Computed values

Q: What does RPBE on rescaled rev-vdW-DF2 geometries give for F diffusing outward at the Nb(110) surface (1.6 F atoms/nm², from the lowest-energy site at a depth of 2.15–4.3 Å to the lowest-energy site within 2.15 Å below the surface) (remark: not checked against measurements)?
A: The overall barrier (without zero-point energy) is 0.80 eV.

Task: estimate the r2SCAN+rVV10 on rescaled rev-vdW-DF2 geometries result for inward diffusion of S on N-terminated ε-TaN (10-11) (1.2 S atoms/nm², from the most stable surface site to the most stable site 2.15–4.3 Å below the surface) (remark: not checked against measurements; the saddle leads to a state with a displaced host atom).
Answer: overall barrier (without zero-point energy) 10.57 eV

Q: What does HSE06-D3(BJ)//r2SCAN+rVV10 give for the etch step (*C)3Si• + FNO(g) → (*C)3SiF + NO(g) (the dangling bond taking F from FNO) on 4H-SiC(0001), with one H on each top Si atom (0.98 nm² cell) (remark: this method missed its lab check on barriers; no saddle was found; on the hexagonally stacked one of this polytype's two terraces; semilocal DFT tends to lower or remove radicals' barriers)?
A: The overall barrier (largest rise from any state to a later one, desorption included) is 0.11 eV.

Task: estimate the HSE06-D3(BJ)//r2SCAN+rVV10 result for the reaction O-AlMe(OiPr)* + OH → O-Al(OiPr)(CH2)* + H2O (hydrogen abstraction by a radical; following O-H* + AlMe2(OiPr) → O-AlMe(OiPr)* + CH4; the grafted Al is bonded to one O and one OH of the surface) on α-cristobalite SiO2(101) with 4.9 single silanols per nm² (1.63 nm² cell) (remark: not checked against measurements; no saddle was found).
Answer: overall barrier (largest rise from any state to a later one, desorption included) 0.92 eV

Q: What does BEEF-vdW on rescaled rev-vdW-DF2 geometries give for outward B diffusion at stepped Ir(211) (1.4 B atoms/nm², from the lowest-energy site at a depth of 2.15–4.3 Å to the lowest-energy site within 2.15 Å below the surface) (remark: not checked against measurements)?
A: The overall barrier (without zero-point energy) is 1.74 eV.

Task: estimate the r2SCAN+rVV10 on rescaled rev-vdW-DF2 geometries result for inward transport of oxygen atoms at the (0001)-oriented titanium surface (oxygen at 1.9 atoms per nm², moving from its lowest energy minimum at depths up to 2.15 Å to its lowest at depths of 2.15 to 4.3 Å) (remark: the same calculation in rev-vdW-DF2 missed its lab check; magnetic, but relaxed without spin; a lower route may have been missed).
Answer: overall barrier (without zero-point energy) 1.61 eV

Q: What does r2SCAN+rVV10 give for the reaction SiH3* + H* → SiH4(g) (recombinative desorption) at two neighbouring top atoms (In-SiH3 and In-H) on InN(0001) with co-adsorbed H on surrounding sites (H coverage of 3/4 monolayer, surface supercell of 1.30 nm²) (remark: this method missed its lab check on barriers)?
A: The overall barrier (largest rise from any state to a later one, desorption included) is 1.15 eV.

Task: estimate the rev-vdW-DF2 result for H diffusing outward at the Pd(111) surface (15.1 H/nm² adlayer (9 per cell), initial state: weakest-bound atom at its most stable site up to 2.15 Å deep, final state: at its most stable surface site, others adsorbed throughout) (remark: not checked against measurements).
Answer: overall barrier (without zero-point energy) 0.11 eV, zero-point correction to the barrier 0.1 eV and rate prefactor (300 °C) 3.9e+12 s⁻¹

Task: estimate the HSE06-D3(BJ)//r2SCAN+rVV10 result for the ligand transfer F* + GeCl4 → Cl* + GeFCl3, which hands Cl to the added Al atom (originally bonded to 5 F) on α-AlF3(01-12) with one added AlF3 unit (1.92 nm² cell) (remark: r2SCAN+rVV10 missed its lab check on barriers; a higher saddle may lie on the way; a lower path may exist; the barrier may be largely the molecule's release from another site; the product has a lower form).
Answer: overall barrier (largest rise from any state to a later one, desorption included) 1.40 eV

Task: estimate the HSE06-D3(BJ)//r2SCAN+rVV10 result for the ligand transfer F* + AlCl3 → Cl* + AlFCl2, which hands Cl to a top Hf atom (originally bonded to 6 F) on HfF4(100) (1.52 nm² cell) (remark: r2SCAN+rVV10 missed its lab check on barriers; a more strongly bound state lies off this path).
Answer: overall barrier (largest rise from any state to a later one, desorption included) 1.90 eV

Q: What does BEEF-vdW on rescaled rev-vdW-DF2 geometries give for B migration toward the Si-terminated (111) face of NiSi₂ from below (2.0 B atoms/nm², from the most stable subsurface site within 2.58 Å of the surface to the most stable surface site) (remark: not checked against measurements; a host atom moved far off its site; metastable, as a structure with a displaced host atom lies lower; a lower route may have been missed; a lower minimum on the inner side makes the barrier from there higher; the saddle leads to a state with a displaced host atom)?
A: The overall barrier (without zero-point energy) is 0.32 eV.

Q: What does RPBE//r2SCAN+rVV10 give for the reaction C2H5* → H* + C2H4(g) (β-hydride elimination; the group's β H atom goes to a surface Sb atom that is three or more bonds from its site) at two bonded surface atoms (Ga-C2H5 and bare Sb) on otherwise bare GaSb(110) (1.58 nm² supercell) (remark: not checked against measurements; the path ends above the lowest product, and the step's own rise may be far lower)?
A: The overall barrier (largest rise from any state to a later one, desorption included) is 1.97 eV.

Q: What does HSE06-D3(BJ)//r2SCAN+rVV10 give for the ligand transfer F* + BBr3 → Br* + BFBr2, which hands Br to a top Zr atom (originally bonded to 5 F and 3 O) on surface-fluorinated monoclinic ZrO₂(-111) (F coverage: 18.0 atoms/nm²) (1.33 nm² supercell) (remark: r2SCAN+rVV10 missed its lab check on barriers; a higher saddle may lie on the way; includes a rearrangement after desorption; the starting site has a lower form; the surface is metastable, as it has a lower form)?
A: The overall barrier (largest rise from any state to a later one, desorption included) is 0.48 eV.

Q: What does rev-vdW-DF2//r2SCAN+rVV10 give for the ligand transfer F* + AlH(CH3)2 → H* + AlF(CH3)2, which hands H to a top In atom (originally bonded to 6 F) on InF3(01-12) (1.17 nm² cell) (remark: r2SCAN+rVV10 missed its lab check on barriers; no saddle was found; the barrier from the intact adsorbed state is unknown)?
A: The overall barrier (largest rise from any state to a later one, desorption included) is 1.58 eV.

Q: What does rev-vdW-DF2//r2SCAN+rVV10 give for the ligand transfer F* + AlCl(CH3)2 → CH3* + AlFCl(CH3), which hands CH3 to a top Al atom (originally bonded to 2 O and 2 F; already with 2 CH3 in place of as many F) on (0001) surface of fluorinated α-Al₂O₃, 10.2 F atoms/nm² (1.37 nm² supercell) (remark: r2SCAN+rVV10 missed its lab check on barriers; a lower path may exist; other bonds change too; the barrier may be largely the molecule's release from another site; the product has a lower form; the starting surface has a lower form)?
A: The overall barrier (largest rise from any state to a later one, desorption included) is 4.58 eV.

Task: estimate the rev-vdW-DF2 result for B diffusing inward at the Al-terminated γ-TiAl(110) surface (indices of the four-atom cell, 1.5 B atoms/nm², from its most stable site on the surface to that up to 2.15 Å deep) (remark: not checked against measurements).
Answer: overall barrier (without zero-point energy) 1.04 eV, zero-point correction to the barrier -0.01 eV and rate prefactor (300 °C) 6.8e+12 s⁻¹